According to r²SCAN+rVV10, CdSnGeS4 [I-4] has a calculated band-gap energy of 1.85 eV.